First-principles data

Holes in Li3B7O12 (P-1) was studied in HSE06 + spin-orbit coupling (remark: The holes are so heavy that they may hop rather than move in bands, which the calculation assumes), where its Seebeck coefficient S at T = 300 K and doping concentration 1e+18 cm⁻³ equals 713 μV/K, its Seebeck coefficient S at T = 300 K and doping concentration 1e+19 cm⁻³ equals 514 μV/K, its Seebeck coefficient S at T = 300 K and doping concentration 1e+20 cm⁻³ equals 316 μV/K and its Seebeck coefficient S at T = 300 K and doping concentration 1e+21 cm⁻³ equals 112 μV/K.
Within HSE06 + spin-orbit coupling, valence-band holes in NiAs-type MgSe is found to have a Seebeck coefficient S at T = 300 K and doping concentration 1e+18 cm⁻³ of 529 μV/K, a Seebeck coefficient S at T = 300 K and doping concentration 1e+19 cm⁻³ of 338 μV/K, a Seebeck coefficient S at T = 300 K and doping concentration 1e+20 cm⁻³ of 179 μV/K and a Seebeck coefficient S at T = 300 K and doping concentration 1e+21 cm⁻³ of 54 μV/K.